{"formula": "Ac3AlC", "sg": "Pm-3m", "xc": "r²SCAN", "net spin moment [μB/atom]": 0.00}
{"formula": "rhombohedral LiSmS₂", "sg": "R-3m, #166", "xc": "the free ion's multiplets", "300 K effective moment of the f-block ion in the free-ion limit [Bohr magnetons]": 1.6}
{"formula": "hexagonal LuTc₂", "sg": "P6₃/mmc, #194", "xc": "r²SCAN", "mass density [g cm⁻³]": 11.65, "energy relative to competing phases [meV/atom]": -143, "E_coh [eV/atom]": 5.90, "electronic DOS g(E_F) [per eV per atom]": 1.08}
{"formula": "orthorhombic Ce₂RuN₃H", "sg": "Immm, #71", "case": "element: H", "xc": "a learned potential, harmonic, on a structure that the potential relaxed and DFT didn't", "lowest Γ-point optical phonon frequency from a machine-learned potential (negative if imaginary) [cm⁻¹]": 122, "MLIP highest zone-center phonon frequency without the non-analytical correction [cm⁻¹]": 1543, "minimum phonon frequency over cell-doubling q-points with a machine-learned interatomic potential (negative values denote imaginary frequencies) [cm⁻¹]": 81, "most negative phonon frequency (MLIP, 0 if no imaginary modes) [cm⁻¹]": 0, "phonon ω_max (MLIP) [cm⁻¹]": 1945, "average phonon frequency from a machine-learning interatomic potential [cm⁻¹]": 393}
{"formula": "monoclinic KNa₂LuF₆", "sg": "P2₁, #4", "xc": "r²SCAN", "average volume per atom [A^3/atom]": 14.9}
{"formula": "TlBa2TaO6", "sg": "Fm-3m", "xc": "r²SCAN", "mass density [g cm⁻³]": 8.38, "energy relative to competing phases [meV/atom]": -35, "E_coh [eV/atom]": 5.79}
{"formula": "rhombohedral Li₂Zn₃Mo₄N₈", "sg": "R-3m, #166", "xc": "PBEsol", "average volume per atom [A^3/atom]": 9.4}
{"formula": "LiAgAu2", "sg": "P4/mmm", "case": "wavelength: 633, thickness: 10", "xc": "PBEsol", "plasma energy (minimum over polarisation directions) [eV]": 6.75, "median-to-maximum ratio of the plasma frequencies along the three principal axes": 1, "reflectivity at 633 nm [%]": 85, "quasi-static Q_LSPR (−ε_1/ε_2) at 633 nm": 3.02, "L*": 86, "CIE a*": 10}
{"formula": "rhombohedral CaGaCl₃", "sg": "R3c, #161", "xc": "r²SCAN", "mass density [g cm⁻³]": 2.46, "energy relative to competing phases [meV/atom]": 93, "E_coh [eV/atom]": 3.68}
{"formula": "monoclinic Nb₂W₂Al₁₁", "sg": "C2/m, #12", "case": "pair: Nb W", "xc": "PET-MAD, in a cluster expansion on structures that the potential relaxed and DFT didn't", "remark": "or higher", "onset temperature of the fully disordered phase (ML-potential cluster expansion) [K]": 4000}
{"formula": "hexagonal Li₂ScBe₃Si₃", "sg": "P-6m2, #187", "xc": "r²SCAN", "mass density [g cm⁻³]": 2.35, "energy relative to competing phases [meV/atom]": 103, "E_coh [eV/atom]": 3.83, "electronic DOS g(E_F) [per eV per atom]": 0.33}
{"formula": "orthorhombic Sc₃OsC₄", "sg": "Immm, #71", "xc": "r²SCAN", "width of the transparency window above the lowest plasmon [eV]": 0.00, "energy width of the hyperbolic regime [eV]": 0.34, "CIELAB chroma": 3, "L*": 73, "CIE a*": 1, "b* color value (+ yellow, − blue)": 2}